Computed values

* Nb2Pd (Fmmm), W substituting for Nb, 1 in 18: r²SCAN+SOC D(E) averaged from about 0.4 eV below to about 0.4 eV above E_F 0.685 states/eV per atom
* Mg2YAg (110) surface (F-43m), 12.4 Å slab: HSE D(E) averaged from about 0.2 eV below to about 0.2 eV above E_F 0.595 states/eV per atom
* Sn2Si5C6Ge (Cm), Ga at the Si position (site 2 of 5), 20% Ga-doped: r²SCAN+rVV10+SOC D(E) averaged from about 0.4 eV below to about 0.4 eV above E_F 0.150 states/eV per atom
* TaNbW6 (Imm2): BEEF-vdW (remark: doubtful: it includes the strain energy of another functional's geometry) enthalpy of formation -0.07 eV/atom
* CaLa13Zr2 (Amm2), near pair: PET-OMAD-S (machine-learned potential) E(pair) − E(isolated defects) -1.564 eV
* Ba2ScAsO6 (Fm-3m), Ge at the As position, on 1 of 4 sublattice sites: r²SCAN+rVV10 substitution energy 0.42 eV
* ZnPbSe2 (P4/mmm): TASK calculated E_gap 0.00 eV
* KSnF3 (R-3), O at the F position, 16.7% O-doped: GGA-PBEsol total magnetization of the cell 1 μB, maximum spin magnetic moment on a single atom 0.178 μB
* Mg2GaAl2 (P2/m), (100) surface, 13.0 Å film: vdW-DF E_vac − E_F 3.39 eV
* Mg2RuPt9 (P4/mmm): r²SCAN D(E) averaged from about 0.4 eV below to about 0.4 eV above E_F 0.927 states/eV per atom
* Mg2ScPd3 (P4/mmm), neutral vacant Mg site, supercell size: 48 atoms: HSE D(E) averaged from about 0.4 eV below to about 0.4 eV above E_F 0.361 states/eV per atom
* TaPt (110) surface (P4/nmm), 9.4 Å slab: DFT-LDA (remark: doubtful: it includes the strain energy of another functional's geometry) surface energy σ 2.57 J m-2
* Nb4Rh (R-3m), neutral C in an interstitial position, supercell size: 35 atoms: HSE D(E) averaged from about 0.4 eV below to about 0.4 eV above E_F 0.640 states/eV per atom
* Ta5W4Al (110) surface (P4/mmm), 6.9 Å slab: r²SCAN+SOC E_vac − E_F 4.91 eV
* CaYRhPd (F-43m): DFT-LDA D(E) averaged from about 0.4 eV below to about 0.4 eV above E_F 0.464 states/eV per atom
* alpha′-Ag3In (Pm-3m), Nb substituting for Ag, 1 in 24: GGA-PBEsol D(E) averaged from about 0.4 eV below to about 0.4 eV above E_F 0.325 states/eV per atom
* Si7C4Ge3 (P1), B substituting for C (site 1 of 4), 1 in 8: BEEF-vdW D(E) averaged from about 0.4 eV below to about 0.4 eV above E_F 0.118 states/eV per atom
* Tl2ZrCl4Br2 (C2/m): GGA-PBEsol lowest optical-branch frequency at the BZ center (negative for an imaginary mode) 21.02 cm^-1
* MgRuCoSi (F-43m): r²SCAN D(E) averaged from about 0.2 eV below to about 0.2 eV above E_F 0.393 states/eV per atom, mean carrier speed at the Fermi energy 5.867 10⁵ m/s
* NiGeO3 (11-20) surface (R-3), 7.4 Å slab: HSE total magnetic moment per atom 0.40 μB per atom
* BaCa3Co2Na2N2 (Fmmm): r²SCAN-L (remark: doubtful: it includes the strain energy of another functional's geometry) enthalpy of formation -0.20 eV/atom
* Ti6Rh7Al16 (Fm-3m), neutral Al-on-Rh antisite (site 1 of 2), 29-atom cell, from the pure elements: r²SCAN E_form 3.04 eV
* Ga6AsSb5 (R3), Pb at the Ga position (site 4 of 4), on 1 of 12 sublattice sites: vdW-DF2 (remark: doubtful: it includes the strain energy of another functional's geometry) substitution energy 0.99 eV
* GaO (Immm): r²SCAN atomic volume 13.4 Å³/atom